First-principles data

compound	system	functional	remark	result
amorphous InGaZnO4 with 6.9 OH/nm²	band of the bend of OH bonded to Ga and In (mixed with the bend of OH bonded to two Zn; the 3rd highest in wavenumber of 3 such; one mode per cell) at the reacting site after the step O-H* + AlMe3 → O-AlMe2* + CH4, in-plane cell area of 1.2 nm²	DFT (PBEsol)	such values missed their lab check in r2SCAN+rVV10; one small patch, and a learned potential made the glass; the product may have lower forms	harmonic frequency 739 cm^-1
SiH3Cl adsorbed on Si-terminated MnP-type RhSi(011) (axes b < a < c) precovered with 20.2 Rh per nm²	1.58 nm² cell	optB88-vdW//rev-vdW-DF2	the same calculation in rev-vdW-DF2 missed its lab check on clean surfaces; an adsorbed state may be short-lived; it may split as it lands	adsorption energy, with more negative values meaning stronger binding -0.71 eV
amorphous indium-zinc oxide (1:1 In:Zn)	O atom (bonded to 2 In and 2 Zn at 1.90 to 2.31 Å), quenched, defect-free, sample ID 5	r2SCAN meta-GGA	such values missed their lab check; a learned potential made the glass	¹⁷O quadrupolar coupling constant C_Q 1.57 MHz; EFG tensor asymmetry 0.25
bare (110)-oriented Mo	band of the C-H stretch of CH3 bonded to three Mo (one mode per cell) at the reacting site before the step Me* → CH2* + H* (earlier: Me is adsorbed alone), in-plane cell area of 1.1 nm²	rev-vdW-DF2	-	average length of the stretching bonds 1.120 Å